Formula, Space group, Method, Remark, Result
In5AsP3Sb, P1, GFN1-xTB (tight binding), -, modulus of rigidity (Hill average) 18.11 GPa; Young's modulus (Voigt–Reuss–Hill average) 49.34 GPa; frequency of the highest optical mode at Γ in the computed cell 338.8 cm-1; mixing enthalpy with respect to I4̄ In₅As₄Sb and I4̄ In₅P₄Sb -10.36 meV/atom; ν_VRH 0.362; HV (empirical estimate) 2.735 GPa
Ag2InSe2S, Cc, PET-OMat-S (machine-learned potential), -, modulus of rigidity (Hill average) 9.11 GPa; Young's modulus (Voigt–Reuss–Hill average) 25.72 GPa; ν_VRH 0.411; longitudinal sound speed in the polycrystalline material 3.355 km/s; S-wave velocity of the polycrystalline material 1.302 km/s; Debye temperature (elastic) 146.8 K
trigonal Bi₂O₆Zn, "P3̄1m, trigonal", MACE-MPA-0 (machine-learned potential), -, modulus of rigidity (Hill average) 30.41 GPa; Young's modulus (Voigt–Reuss–Hill average) 83.33 GPa; elastic stiffness c11 191.1 GPa; elastic stiffness c12 115.5 GPa; elastic stiffness c13 66.67 GPa; elastic stiffness c33 126.5 GPa
Cs2Sr2PAs, P4mm, PBEsol, -, modulus of rigidity (Hill average) 8.62 GPa; Young's modulus (Voigt–Reuss–Hill average) 22.56 GPa; elastic stiffness c11 37.84 GPa; elastic stiffness c12 5.97 GPa
hexagonal CuGaMn, "P6̄2m, hexagonal", PET-OMat-S (machine-learned potential), -, modulus of rigidity (Hill average) 56.98 GPa; Young's modulus (Voigt–Reuss–Hill average) 143.5 GPa; elastic stiffness c11 194.6 GPa; elastic stiffness c12 64.49 GPa; elastic stiffness c13 64.02 GPa; elastic stiffness c33 135.0 GPa
orthorhombic CuNi₂Sn, "Pmmm, orthorhombic", MACE-MPA-0 (machine-learned potential), -, modulus of rigidity (Hill average) 62.04 GPa; Young's modulus (Voigt–Reuss–Hill average) 162.8 GPa; frequency of the highest optical mode at Γ in the computed cell 222.3 cm-1; ν_VRH 0.312; longitudinal sound speed in the polycrystalline material 4.935 km/s; S-wave velocity of the polycrystalline material 2.580 km/s
monoclinic Mg₆SSe₂Te₃, "C2/m, monoclinic", r2SCAN, -, modulus of rigidity (Hill average) 36.71 GPa; Young's modulus (Voigt–Reuss–Hill average) 90.54 GPa; mixing enthalpy with respect to C2/m Mg₆SSe₅ and C2/m Mg₆STe₅ 20.97 meV/atom; ν_VRH 0.233; longitudinal sound speed in the polycrystalline material 4.930 km/s; S-wave velocity of the polycrystalline material 2.908 km/s
tetragonal AgMg₃Sr₄, "P4/mmm, tetragonal", PET-OMAD-S (machine-learned potential), -, modulus of rigidity (Hill average) 14.41 GPa; Young's modulus (Voigt–Reuss–Hill average) 35.53 GPa; elastic stiffness c11 35.40 GPa; elastic stiffness c12 16.87 GPa; elastic stiffness c13 15.56 GPa; elastic stiffness c33 33.06 GPa
monoclinic Co₅Pt₂, "C2/m, monoclinic", EAM (force field), -, modulus of rigidity (Hill average) 54.35 GPa; Young's modulus (Voigt–Reuss–Hill average) 149.5 GPa; ν_VRH 0.376; longitudinal sound speed in the polycrystalline material 4.490 km/s; S-wave velocity of the polycrystalline material 2.004 km/s; Debye temperature (elastic) 294.0 K
trigonal Cs₂F₆Pb, "P3̄m1, trigonal", PET-MAD-S 1.6 (machine-learned potential), -, modulus of rigidity (Hill average) 11.83 GPa; Young's modulus (Voigt–Reuss–Hill average) 30.00 GPa; elastic stiffness c11 42.50 GPa; elastic stiffness c12 16.85 GPa; elastic stiffness c13 14.93 GPa; elastic stiffness c33 24.17 GPa
monoclinic Cd₃S₃Te₂Zn₂, "Cm, monoclinic", Stillinger-Weber (force field), -, modulus of rigidity (Hill average) 32.12 GPa; Young's modulus (Voigt–Reuss–Hill average) 82.67 GPa; ν_VRH 0.287; longitudinal sound speed in the polycrystalline material 4.538 km/s; S-wave velocity of the polycrystalline material 2.481 km/s; Debye temperature (elastic) 277.8 K
tetragonal AgB₂CuSe₄, "I4̄, tetragonal", PBEsol, -, modulus of rigidity (Hill average) 35.98 GPa; Young's modulus (Voigt–Reuss–Hill average) 95.55 GPa; frequency of the highest optical mode at Γ in the computed cell 577.6 cm-1; ν_VRH 0.328; longitudinal sound speed in the polycrystalline material 4.845 km/s; S-wave velocity of the polycrystalline material 2.453 km/s
orthorhombic AlAuS₂, "Ibam, orthorhombic", HSE06+D3, -, modulus of rigidity (Hill average) 15.17 GPa; Young's modulus (Voigt–Reuss–Hill average) 37.75 GPa; ν_VRH 0.244
Mn3Fe6CoNi5, Cm, MEAM (force field), -, modulus of rigidity (Hill average) 56.78 GPa; Young's modulus (Voigt–Reuss–Hill average) 153.4 GPa; frequency of the highest optical mode at Γ in the computed cell 281.9 cm-1; mixing enthalpy with respect to R3̄m MnFe₂Co₂ and R3̄m MnFe₂Ni₂ -1.544 meV/atom; ν_VRH 0.351; longitudinal sound speed in the polycrystalline material 5.519 km/s
triclinic AgBaF₅, "P1̄, triclinic", SevenNet-l3i5 (machine-learned potential), -, modulus of rigidity (Hill average) 9.15 GPa; Young's modulus (Voigt–Reuss–Hill average) 22.52 GPa; ν_VRH 0.230; longitudinal sound speed in the polycrystalline material 2.375 km/s; S-wave velocity of the polycrystalline material 1.406 km/s; Debye temperature (elastic) 178.8 K
monoclinic AlAs₆Ga₄In₃Sb₂, "Cm, monoclinic", PET-MAD-S 1.6 (machine-learned potential), -, modulus of rigidity (Hill average) 31.12 GPa; Young's modulus (Voigt–Reuss–Hill average) 78.79 GPa; frequency of the highest optical mode at Γ in the computed cell 324.1 cm-1; mixing enthalpy with respect to Cmm2 Ga₂Al₂As₃Sb and Cmm2 Ga₂In₂As₃Sb 6.142 meV/atom; ν_VRH 0.266; HV (empirical estimate) 4.700 GPa
orthorhombic Cd₄HgS₄Te, "Imm2, orthorhombic", PET-OMat-S (machine-learned potential), -, modulus of rigidity (Hill average) 15.50 GPa; Young's modulus (Voigt–Reuss–Hill average) 41.97 GPa; ν_VRH 0.354; longitudinal sound speed in the polycrystalline material 3.585 km/s; S-wave velocity of the polycrystalline material 1.704 km/s; Debye temperature (elastic) 187.5 K
Sb3As5Te6, Pm, MACE-MPA-0 (machine-learned potential), -, modulus of rigidity (Hill average) 16.85 GPa; Young's modulus (Voigt–Reuss–Hill average) 43.53 GPa; frequency of the highest optical mode at Γ in the computed cell 187.3 cm-1; ν_VRH 0.292; longitudinal sound speed in the polycrystalline material 3.040 km/s; S-wave velocity of the polycrystalline material 1.648 km/s
monoclinic Fe₁₃Si₂, "C2/m, monoclinic", r2SCAN, doubtful, modulus of rigidity (Hill average) 69.60 GPa; Young's modulus (Voigt–Reuss–Hill average) 184.2 GPa; ν_VRH 0.323; longitudinal sound speed in the polycrystalline material 5.945 km/s; S-wave velocity of the polycrystalline material 3.039 km/s; Debye temperature (elastic) 449.2 K
orthorhombic FeMn₂Ni₄Pt, "Cmmm, orthorhombic", MACE-MPA-0 (machine-learned potential), doubtful: it relaxed to a cell whose proportions differ from the given one's by over 8%, modulus of rigidity (Hill average) 77.81 GPa; Young's modulus (Voigt–Reuss–Hill average) 200.1 GPa; frequency of the highest optical mode at Γ in the computed cell 260.0 cm-1; mixing enthalpy with respect to Cmmm Mn₃PtNi₄ and Cmmm Fe₃PtNi₄ 24.95 meV/atom; ν_VRH 0.286; longitudinal sound speed in the polycrystalline material 5.076 km/s
RbBrF, I4/mmm, r2SCAN, -, modulus of rigidity (Hill average) 8.80 GPa; Young's modulus (Voigt–Reuss–Hill average) 23.36 GPa; elastic stiffness c11 33.80 GPa; elastic stiffness c12 14.52 GPa; elastic stiffness c13 11.79 GPa; elastic stiffness c33 66.65 GPa
tetragonal Ni₈W, "I4/mmm, tetragonal", PET-OMat-S (machine-learned potential), -, modulus of rigidity (Hill average) 92.77 GPa; Young's modulus (Voigt–Reuss–Hill average) 243.2 GPa; elastic stiffness c11 367.5 GPa; elastic stiffness c12 96.53 GPa; elastic stiffness c13 177.1 GPa; elastic stiffness c33 289.2 GPa
monoclinic Ir₂La₂NiRu, "C2/m, monoclinic", SevenNet-l3i5 (machine-learned potential), -, modulus of rigidity (Hill average) 30.52 GPa; Young's modulus (Voigt–Reuss–Hill average) 85.46 GPa; frequency of the highest optical mode at Γ in the computed cell 195.4 cm-1; mixing enthalpy with respect to R3̄m La₂Ru₃Ni and R3̄m La₂Ir₃Ni 0.942 meV/atom; ν_VRH 0.400; longitudinal sound speed in the polycrystalline material 3.885 km/s
monoclinic Co₃CuNi₄, "P2/m, monoclinic", EAM (force field), -, modulus of rigidity (Hill average) 74.96 GPa; Young's modulus (Voigt–Reuss–Hill average) 196.7 GPa; frequency of the highest optical mode at Γ in the computed cell 314.3 cm-1; mixing enthalpy with respect to P2/m Co₃Ni₅ and P2/m Co₃Cu₅ 4.846 meV/atom; ν_VRH 0.312; longitudinal sound speed in the polycrystalline material 5.553 km/s